Calculated properties

[r2SCAN] orthorhombic Fe₂AsP in Pmc2₁, No. 26: volume = 12.7 A^3/atom
[PBE0] tetragonal tristrontium aluminate in I4/mmm, No. 139: calculated min. direct gap = 4.63 eV, calculated SOC-corrected band gap = 4.41 eV, D_calc = 4.85 g cm⁻³, energy relative to competing phases = 54 meV/atom; vs observed: Sr3Al2O6 (Pa-3): band gap = 6.3 eV